Calculated properties

compound, symmetry, case, method, remark, result
reaction IrCl(CO)3(g) + SiH3CH3(g) → IrSi(s) + 3 CO(g) + H2(g) + CH3(g) + HCl(g), -, -, ωB97M-V with measured sublimation enthalpies and rev-vdW-DF2's formation energy of the solid, this method missed its lab check, reaction enthalpy at 298 K 1.71 eV
amorphous oxide of In and Zn in the atomic ratio 1:5, -, "O atom (bonded to 1 In and 3 Zn; 2.91 Å from the defect) at interstitial H (charge -1; as H on metal; nearest metals Zn at 1.6 Å, Zn at 1.7 Å, Zn at 2.4 Å, Zn at 2.6 Å and Zn at 3.1 Å)", r2SCAN meta-GGA, such values missed their lab check; a learned potential made the glass; usually not the lowest form at this charge, C_Q(¹⁷O) -2.82 MHz; asymmetry η_Q of the quadrupole coupling tensor 0.45
Lu-substituted wurtzite AlN (16.7% cation-site substitution), -, "(0001) epitaxial film, -2% biaxial strain, alloy modeled by one Al₄₀Lu₈N₄₈ SQS", r2SCAN+rVV10, this method missed its lab check, k_t^2 5.8 %
the reaction HCl* → Cl* + H* on Si-terminated CoSi2(111) precovered with 5.4 SiCl per nm², -, 1.12 nm² cell, harmonic transition-state theory on RPBE//rev-vdW-DF2, "the reactant is unbound in this method, so this means little", decadic logarithm of the forward rate coefficient in s⁻¹ at 200 °C 9.2; decadic logarithm of the forward rate coefficient in s⁻¹ at 300 °C 9.7; decadic logarithm of the forward rate coefficient in s⁻¹ at 400 °C 10.1
gas-phase dissociation Te2⁺ → Te⁺ + Te, -, parent molecule: ditellurium, ωB97M-V//ωB97X-D3(BJ), not checked against measurements, fragmentation energy at 0 K 2.95 eV
gas-phase reaction [BCl2(SMe)]2 → 2 BCl2(SMe), -, -, ωB97M-V//PBE0-D3(BJ), not checked against measurements, "Δ_dissH(298 K) 36.1 kJ/mol; ΔG (298 K, 1 bar) -26 kJ/mol; ΔG (500 K, 1 bar) -68 kJ/mol; ΔG (700 K, 1 bar) -109 kJ/mol"
pristine Cu(111), -, "reaction [C4H10N]* + HfCl4 → Cl* + [C4H10N]HfCl3 at a full inhibitor layer of butylamine (bound by BuNH2 → C4H10N* + ½ H2; 6.1 per nm²), surface cell area 1.48 nm², p = 10 Pa", transition-state theory on r2SCAN+rVV10, "not checked against measurements; from a constrained structure, not a true saddle; with estimated vibrations", "log10 of the first-order pre-exponential factor for reaction of the adsorbed species in s⁻¹ at 250 °C 12.7; log10 k_fwd (k_fwd in s⁻¹, adsorbed reactant) at 250 °C -9.6"
reaction Al(CH3CH(CH2)CH3)(iPr-amd)* → Al(CH3CH(CH2)CH3)* + iPr-amd* on Al/Co-terminated CoAl(110), -, "iPr-amd: N,N'-diisopropylacetamidinate", harmonic transition-state theory on r2SCAN+rVV10//rev-vdW-DF2, the same calculation in rev-vdW-DF2 missed its lab check on barriers; the slab's lower magnetic state isn't used, "decadic logarithm of the forward rate coefficient in s⁻¹ at 200 °C 7.3; decadic logarithm of the forward rate coefficient in s⁻¹ at 300 °C 8.3; decadic logarithm of the forward rate coefficient in s⁻¹ at 400 °C 8.9; common logarithm of the rate constant of the back reaction in s⁻¹ per site, at 300 °C and unit coverages 7.5"
amorphous-phase InGaZnO₄, -, "Ga atom (with a share of the trapped electrons; neighbours O at 1.86, 1.89 and 1.91 Å; nearest metal Ga at 2.71 Å; 1.53 Å from the defect) at an O vacancy (charge 0; the missing O was bonded to 1 In, 2 Ga and 1 Zn; nearest metals Ga at 1.5 Å, Ga at 1.7 Å, Zn at 2.2 Å, In at 2.4 Å and Ga at 3.5 Å)", r2SCAN meta-GGA, not checked against measurements; a learned potential made the glass; with the core hole its sign may differ, "ΔE_B(Ga 1s, initial state) with respect to the pristine-film Ga average 0.07 eV; Ga 1s binding energy shift in the initial-state approximation, relative to the same atom without the defect 0.25 eV"
pseudomorphic Zn overlayer on Ta(100), -, -, RPBE, the same calculation in r2SCAN+rVV10 missed its lab check on wetting, "layer 1 addition energy per atom, relative to the equilibrium bulk metal (negative: wets) -0.73 eV; incremental formation energy per atom of layer 2 vs. unstrained bulk metal -0.08 eV; incremental formation energy per atom of layer 3 vs. unstrained bulk metal -0.02 eV; formation energy of the first monolayer per unit area, from the bulk metal and the bare substrate -1.05 J/m²; first-layer binding energy per atom with respect to isolated gas-phase atoms (positive if bound) 1.47 eV; E_buried − E_overlayer per film atom, for the first monolayer under the top substrate layer 1.58 eV"
diffusion of the Al self-interstitial in bulk CsCl-type RhAl, -, -, RPBE, not checked against measurements, diffusion barrier 0.18 eV
"hydrogen-passivated (2×1) reconstruction of the silicon (001) surface, outside the reaction site", -, "reaction Si2H6(g) → SiH3* + SiH3* (dissociative adsorption; SiH3 goes to the As atom and SiH3 to the Si atom) at the two atoms of one dimer (bare Si and bare As), 2.36 nm² slab cell", HSE06-D3(BJ)//r2SCAN+rVV10 with a CCSD(T) cluster correction, r2SCAN+rVV10 missed its lab check on barriers, "forward reaction barrier from the adsorbed state 0.64 eV; ΔE_TS with reactants at infinite separation as reference 0.23 eV; overall activation energy, largest rise from any state to a later one 0.64 eV"
the reaction SiH4* + F* → SiH3* + HF* on Si-terminated hexagonal MoSi2(10-11), -, -, optB88-vdW//rev-vdW-DF2, not checked against measurements, Δ_rE for separately adsorbed species 0.64 eV
vapor-phase conversion of MoF₆ and SiH₃ into MoF₅ and SiH₃F by an abstraction mechanism, -, -, CCSD(T)//ωB97X-D3(BJ), the same calculation in ωB97M-V missed its lab check on transition metals' reaction enthalpies, Δ_rH(298 K) -274.7 kJ/mol
amorphous Ta₂O₅ with 4.7×10¹⁴ OH/cm², -, "reaction Ru(dmbd)(CO)3 → Ru(dmbd)(CO)2* + CO (Ru(dmbd)(CO)3 = tricarbonyl(2,3-dimethylbutadiene)ruthenium), lateral cell area: 1.27 nm²", ωB97M-V//r2SCAN+rVV10, not checked against measurements; one patch of a glass that a learned potential made; other bonds change too; the slab has a lower form, "ΔE_rxn (separated reactants → adsorbed products) -0.15 eV; overall reaction energy, separated reactants to separated products 0.12 eV; energy cost of desorbing the volatile by-product 0.28 eV"
a-In-Ga-Zn-O (In:Ga:Zn = 4:1:1) containing an O_i defect, -, "at a site where it rests at charge 0 as a peroxide ion, with O bonded to In at 2.32 Å, In at 2.35 Å, Zn at 2.49 Å, and O bonded to In at 2.24 Å, In at 2.27 Å, In at 2.62 Å, Fermi level at the conduction band minimum, against ½O2", DD-PBE0, "a learned potential made the glass; not checked against measurements, and a related check on crystals missed; one site in one model; includes a lasting rearrangement of the glass", E^f (q = 0) 0.51 eV; E^f (q = -2) -1.32 eV
aqueous cleavage of the Ge-S bond of Ge(OH)3-SGeH3 (a cluster model of sulfur-passivated germanium) by H2O2 (keeping its O-O bond), -, "3 additional explicit water molecules, 1 M etchant, associative mechanism", ωB97M-V/SMD//B3LYP-D4, this method missed its lab check; the change with temperature is unreliable, "ΔG‡(80 °C, largest rise from reactants or any earlier minimum) 117.0 kJ/mol; log10 of the Eyring rate constant per bond (s⁻¹) at 80 °C and 1 M etchant -4.4"
ruthenium monoaluminide, "Pm-3m, cubic", "suspended (110)-oriented film, 0.21 nm in thickness,, thickness of 1 atomic plane", RPBE on rescaled r2SCAN geometries, -, "electronic density of states at the Fermi energy, N(E_F) 0.890 states/(eV atom)"
amorphous In-Ga-Zn oxide (In:Ga:Zn = 2:2:1), -, "O atom (bonded to 1 In and 2 Ga; 2.88 Å from the defect) at interstitial H (charge +1; as a hydroxyl; nearest metals Ga at 2.4 Å, Ga at 2.4 Å, In at 2.9 Å, In at 3.1 Å and Ga at 3.1 Å)", r2SCAN meta-GGA, such values missed their lab check; a learned potential made the glass, C_Q(¹⁷O) 6.26 MHz; asymmetry η_Q of the quadrupole coupling tensor 0.21
monolayer α-In₂Se₃ (tetrahedral side down) atop monolayer α-In₂Se₃ (tetrahedral side up) in the AcBbA BcCaB arrangement, -, "biaxial strain of -2%, stacking sequence read from the bottom up, capital letters denote anions", r2SCAN+rVV10, "not checked against measurements; a layer's own planes slip at some shifts, so it may keep its form only by symmetry", VBM energy at 0.22 of the Γ→M path referenced to the vacuum level above -6.565 eV; share of the VBM partial charge density in layer 1 from the bottom 3 %; share of the VBM partial charge density in layer 2 from the bottom 97 %; Γ-valley conduction band edge E_c relative to the vacuum level on the upper side -5.609 eV; projected weight of the lowest-energy conduction band state on layer 1 from the bottom 49 %; projected weight of the lowest-energy conduction band state on layer 2 from the bottom 51 %
gaseous SiMe2(OSiMe3), -, name: dimethyl(trimethylsiloxo)silicon, binary-encounter-Bethe (BEB) theory on Hartree-Fock orbitals with an ωB97M-V threshold, not checked against measurements, "σ_ion (total, electron impact, 50 eV) 20.6 Å²; σ_ion (total, electron impact, 70 eV) 21.8 Å²; σ_ion (total, electron impact, 100 eV) 21.2 Å²; σ_ion (total, electron impact, 200 eV) 16.6 Å²; σ_ion (total, electron impact, 500 eV) 9.66 Å²; σ_ion (total, electron impact, 1000 eV) 5.83 Å²"
an isolated pair of neutral Ca and Se atoms, -, "lowest electronic state found, spin-unrestricted", scalar-relativistic r2SCAN, -, net number of unpaired spins at a separation of 0.25 Å 0.00; net number of unpaired spins at a separation of 0.3 Å 0.00; net number of unpaired spins at a separation of 0.35 Å 0.00; net number of unpaired spins at a separation of 0.4 Å 0.00; net number of unpaired spins at a separation of 0.45 Å 2; net number of unpaired spins at a separation of 0.5 Å 2
"Si (001) (2×1 phase, H-capped elsewhere)", -, "band of the antisymmetric deformation of SiH3 bonded to Si (mixed with the antisymmetric deformation of SiH3 bonded to Ge; 2 modes per cell) at the reacting site after the step Si2H6(g) → SiH3* + SiH3* (at the two atoms of one dimer (bare Si and bare Ge)), lateral cell size 2.4 nm²", GGA-PBEsol, the product may have lower forms, intensity-weighted centroid of the harmonic frequencies 882 cm⁻¹
interstitial O₂ in a-InGaZnO with In:Ga:Zn = 3:2:1, -, "E_F = E_C, O₂ gas reference, site bordering a void, molecular O₂ with S = 1 for q = 0, O–In bond length 2.50 Å, other O without metal bonds", HISS, "a learned potential made the glass; not checked against measurements, and a related check on crystals missed; without dispersion; one site in one model", E^f (q = 0) 1.68 eV; E^f (q = -1) 0.08 eV; E^f (q = -2) -0.83 eV
an O vacancy with added NH near the interface of amorphous SiO2 on amorphous InGaZnO4 (model 2), -, 0.5 Å into the amorphous InGaZnO4 from interface 1, HISS, one site in one model; includes a wider rearrangement of the stack; a lower structure may be missing; the passivant doesn't stay bonded at the defect; not checked against measurements, "binding energy (positive if bound) relative to a free NH radical, charge +2 before and after 1.11 eV"
intermediate minimum on the potential energy surface for the gas-phase ligand exchange CuI + BH₃ → CuH + BH₂I, -, "S = 0, old bonds retained and new bonds formed, not on the reaction path", ωB97M-V//ωB97X-D3(BJ), not checked against measurements, relative enthalpy at 298 K (vs. separated reactants) -85.7 kJ/mol
dissociation of adsorbed Ru(CH₃C(CH)C(CH₂)CH₃) into Ru* and CH₃C(CH)C(CH₂)CH₃* on Ru(0001), -, -, RPBE//rev-vdW-DF2, -, activation energy (E_a) relative to the adsorbed reactant state 0.51 eV
monoclinic zirconium(IV) oxide, -, "zinc incorporated on the zirconium sublattice (Zn_Zr), N_defect = 1e20 cm^-3, charge state -2, free-carrier scattering omitted", PBEsol (partly with r2SCAN force constants) + T-matrix and Boltzmann transport, the same calculation in r2SCAN missed its lab check on dopants that give free carriers; the defect's scattering is probably a little low; the host's anharmonic force constants fit less well than usual, ⟨τ_ph-def⁻¹⟩ at 1.5 THz 7.7 ns⁻¹; ⟨τ_ph-def⁻¹⟩ at 2 THz 34 ns⁻¹; ⟨τ_ph-def⁻¹⟩ at 3 THz 130 ns⁻¹; ⟨τ_ph-def⁻¹⟩ at 4 THz 110 ns⁻¹; ⟨τ_ph-def⁻¹⟩ at 6 THz 120 ns⁻¹; ⟨τ_ph-def⁻¹⟩ at 8 THz 130 ns⁻¹
w-GaN, -, "biaxially strained (+1%) (0001) film, coherent polarization reversal through the layered hexagonal phase", GGA-PBEsol, the same calculation in r2SCAN+rVV10 missed its lab check; real films switch at far lower fields, "E_c,int from the path's maximum slope, forward direction 41.3 MV/cm; intrinsic E_c from the steepest slope of the path (backward) 41.3 MV/cm"
first intermediate in the aqueous cleavage of the Si-N bond of Si(NH2)3-N(SiH3)2 (a cluster model of silicon nitride) by HF with H3O⁺, -, "3 further explicit waters, etchant at 1 mol/L, its parts already together, associative path; at this point: adduct", ωB97M-V/SMD//B3LYP-D4, -, Si-N WBO (bond to leaving group) 0.74; charge of the central Si in Knizia's intrinsic atomic orbital scheme 1.72 e; IAO partial charge of the leaving nitrogen atom -1.33 e; new-bond Si–O Wiberg index 0.43
reaction BHF(g) + e⁻ → BF⁺(g) + H(g) + 2e⁻, -, -, CCSD(T)//ωB97X-D3(BJ), not checked against measurements, thermodynamic threshold energy at 0 K 13.06 eV
monoclinic hafnium(IV) oxide, "P2₁/c, monoclinic", "interstitial ruthenium (Ruᵢ), total spin moment of 0 μB in the 0 charge state and 1 μB in the -1 charge state, with a metastable structure in the -1 charge state", HISS, one charge is never the lowest (negative U), "ΔQ (0/-1) 1.80 amu^½ Å; largest atom displacement on changing charge state, 0/-1 0.09 angstrom"